Calculated properties

DFT-r2SCAN run on monoclinic ordered Li3Rh2Pt4Ge1.5Si1.5 (C2/m, #12) finished: E_form = -0.72 eV atom⁻¹
DFT-r2SCAN run on rhombohedral Hf8PdGe4Te8 (R-3m, #166) finished: ρ = 9.04 g/cc, energy relative to competing phases = 66 meV per atom, atomization energy per atom = 5.05 eV atom⁻¹, Fermi-level density of states = 0.32 per eV per atom
DFT-PBEsol run on tetragonal AlZn2Ni4Ge (P4/mmm, #123) finished: G-modulus = 47 GPa, Young's modulus = 131 GPa
r2SCAN+U run on monoclinic HfNiLa2O6 (P2_1/c, #14), (010) slab finished: surface energy = 1.29 J m-2
RPA, on RPBE's structures run on monoclinic Mo2Zr2C3 (C2/m, #12), (31-1) slab, sites: 2 finished: E_ads^RPA(CO) = -1.20 eV
DFT-r2SCAN run on cubic AcO (Fm-3m, #225) finished: ρ = 10.46 g/cc, energy relative to competing phases = 214 meV per atom, atomization energy per atom = 5.97 eV atom⁻¹, Fermi-level density of states = 0.52 per eV per atom
DFT-r2SCAN run on Y3Ni25 (P-3m1) finished: G-modulus = 81 GPa, Young's modulus = 210 GPa
HSE06+D3 run on P2Se3 (P21/c) finished: magnetic moment = 0.00 Bohr magnetons per atom
DFT-r2SCAN run on Cu3WAsSe3 (I-43m), no spin finished: ρ = 6.49 g/cc, atomization energy per atom = 4.05 eV atom⁻¹
DFT-PBEsol run on Pd5CuSn2 (Pbam) finished: G-modulus = 56 GPa, Young's modulus = 151 GPa
DFT-r2SCAN run on orthorhombic InAuMg2S4 (Pmn2_1, #31) finished: E_form = -1.03 eV atom⁻¹
DFT-r2SCAN run on hexagonal Zr2SrN3 (P6_3mc, #186), (0001) slab finished: surface energy = 1.35 J m-2
DFT-r2SCAN run on orthorhombic Eu2Si (Pnma, #62) finished: ρ = 6.35 g/cc, energy relative to competing phases = -5 meV per atom, atomization energy per atom = 3.59 eV atom⁻¹, Fermi-level density of states = 0.32 per eV per atom
DFT-r2SCAN run on hexagonal Bi2Si3O9 (P6_3/m, #176) finished: CBM effective mass = 0.88 m_e
DFT-r2SCAN run on Al2Hf4N3 (P-3m1) finished: ρ = 10.49 g/cc, energy relative to competing phases = 138 meV per atom, atomization energy per atom = 6.53 eV atom⁻¹, Fermi-level density of states = 0.34 per eV per atom
G0W0 from r2SCAN (with r2SCAN's spin-orbit coupling added) run on orthorhombic Y2SiO4Te (Pbcm, #57) finished: calculated minimum direct band gap (G0W0+SOC) = 3.42 eV, calculated direct QP gap minus fundamental QP gap (G_0W_0, SOC included) = 0.02 eV